Computed values

According to ωB97M-V//ωB97X-D3(BJ), gaseous OH has a spin multiplicity of the ground state of 2.

At the ωB97M-V//ωB97X-D3(BJ) level, gaseous Ru(Me-amd)(CO)⁻ (anion of: carbonyl(N,N'-dimethylacetamidinato)ruthenium) shows a ground-state spin multiplicity (2S + 1) of 3.

According to ωB97M-V//ωB97X-D3(BJ), gaseous Mo(EtCp)(CO)2⁻ (anion of: dicarbonyl(ethylcyclopentadienyl)molybdenum) has a ground-state spin multiplicity (2S + 1) of 1.

According to ωB97M-V//ωB97X-D3(BJ), gaseous Fe(OH)(Me-amd)⁺ (cation of: (N,N'-dimethylacetamidinato)(hydroxo)iron) has a ground-state spin multiplicity (2S + 1) of 6.

According to ωB97M-V//PBE0-D3(BJ), gaseous VPh4 has a ground-state multiplicity of 2.

According to ωB97M-V//PBE0-D3(BJ), gaseous RhCp(CO)(N2) has a ground-state multiplicity of 1.

At the ωB97M-V//ωB97X-D3(BJ) level, gaseous Nb(CH3C(CH2)(CH3)N)(N(CH3)2)3 shows a spin multiplicity of the ground state of 2.

According to ωB97M-V//PBE0-D3(BJ), gaseous Ga(iPr-amd) (iPr-amd: N,N'-diisopropylacetamidinato) has a ground-state multiplicity of 1.